Calculated properties

1. interstitial Sb atom in porous organosilicate glass (SiCOH) with two methyls per three Si atoms, charge +1, mean over cells' lowest sites: DFT-r2SCAN (remark: the glass is a bond-switching model) Bader charge of Sb 1.39 e, net spin moment 0 μB
2. theta-CuAl2 (space group I4/mcm), Zr on Cu's site: DFT-r2SCAN (remark: not checked against measurements) relaxation volume 20.3 Å³, slope of the formation energy with tensile biaxial strain in the (001) plane -4 meV/%, slope of the formation energy with tensile strain under uniaxial stress along [100] -1 meV/%
3. bare NiSi (010) substrate (Pnma axes, b < a, c), C atom (bonded to 3 H and C; one of 2 alike) of intact adsorbed iPrOH, coverage 0.89 per nm²: r2SCAN ΔSCF on r2SCAN+rVV10 geometries (remark: its lab check passed, but had no case like this; the thin slab distorts; the surface is metastable, as it has a lower form; the hole is probably overscreened in this small cell) core-level C 1s binding energy (from the Fermi level, calibrated to one measured line) 285.51 eV
4. B-Ta₂O₅ (space group C2/c, no. 15), interstitial Au atom: DD-RSH-CAM (remark: a lower state may be missing; spin-orbit coupling matters here, and is left out; less sure for a partly filled d or f shell; this method missed its lab check) transition level above valence band (+3/+1) 2.33 eV, transition level below conduction band (+3/+1) 3.32 eV
5. polar orthorhombic (Pca21) ZrO2 with Y on 6.25% of the cation sites and compensating vacancies on 1.56% of the O sites, (111) film at +2% biaxial strain, one quasi-random Zr30Y2O63 cell, uniform polarization reversal with the polar and spacer layers swapping roles: DFT-r2SCAN (remark: not checked against measurements) switching barrier 14.0 meV per formula unit, energy of the reversed state relative to the start, with the dopants left in place 8.2 meV per formula unit, spontaneous polarization (half the charge switched along c) 37.9 μC/cm²
6. low quartz (SiO₂), pair made of a substitutional Sn impurity at the Si site and a substitutional C impurity at the O site, charge -1, C1 symmetry: DFT-r2SCAN bond length C-Si (at the defect) 1.783 Å, net spin moment 1 μB
7. wurtzite Zn₀.₆₇Mg₀.₃₃O(0001) film sandwiched between N-terminated TaN(111) electrodes under short-circuit conditions, 8 cation planes thick, ordered alloy with zigzag chains of the rarer cation, rock-salt TaN strained to fit the film, abrupt single-domain model, at the interface that the polarization points away from: r2SCAN+rVV10 (remark: not checked against measurements; an electrode reconstructed) areal density of contacts from the film's O to the electrode's Ta 11.0 per nm², shortest length of contacts from the film's O to the electrode's Ta 2.11 Å, mean length of contacts from the film's O to the electrode's Ta 2.20 Å, areal density of contacts from the film's Zn to the electrode's Ta 7.3 per nm², shortest length of contacts from the film's Zn to the electrode's Ta 2.89 Å, mean length of contacts from the film's Zn to the electrode's Ta 2.93 Å
8. low-density non-crystalline InGaZnO₄ (mass density 5.53 g/cm³), In atom (bonded to 4 O; 3.29 Å from the defect) at an O vacancy holding one H (charge -1; as H on metal; the missing O was bonded to 1 In, 1 Ga and 2 Zn; nearest metals Ga at 1.9 Å, Zn at 2.0 Å, In at 2.2 Å, Zn at 2.7 Å and Ga at 3.5 Å): LAK on r2SCAN geometries (remark: such values missed their lab check, which had only other elements; a learned potential made the glass; it may ionize in a larger cell; metals trap two of the electrons, and in HSE06 such forms are almost never as stable as charge +1) quadrupole coupling C_Q of ¹¹⁵In -192 MHz